DFT results

At the DFT (PBEsol) level, ordered CdTe<sub>0.25</sub>Se<sub>0.5</sub>S<sub>0.25</sub> (No. 6) shows a cell volume per atom of 28.7 Å³/atom.
According to DFT (PBEsol), Pb2SnSe3 (Cmmm) has a cell volume per atom of 27.7 Å³/atom.
At the DFT (PBEsol) level, Sr2Ag2Ga (C2/c) shows a cell volume per atom of 25.6 Å³/atom.
At the DFT (PBEsol) level, V<sub>2</sub>Pd<sub>2</sub>C (No. 166) shows a cell volume per atom of 12.1 Å³/atom.